Simulation summary

1. amorphous InGaZnO4, Zn atom (neighbours O at 1.85, 1.93, 2.00 and 2.11 Å; nearest metal Ga at 2.74 Å; 2.32 Å from the defect) at interstitial H (charge +1; as a hydroxyl; nearest metals Zn at 2.3 Å, In at 2.5 Å, In at 2.6 Å, Ga at 2.8 Å and Zn at 3.0 Å): r2SCAN ΔSCF (remark: not checked against measurements; a learned potential made the glass; without the cell's charged background, about 0.2 eV higher per unit of positive charge) core-level Zn 2p binding-energy shift (relative to its element's mean in the defect-free film) 0.17 eV
2. the reaction WCl5(g) + 9/2 SiH3N(CH3)2(g) → WSi2(s) + 9/2 HN(CH3)2(g) + 5/2 SiCl2(g) + 9/2 H2(g): ωB97M-V with measured sublimation enthalpies and rev-vdW-DF2's formation energy of the solid (remark: this method missed its lab check) reaction enthalpy at 298 K -0.35 eV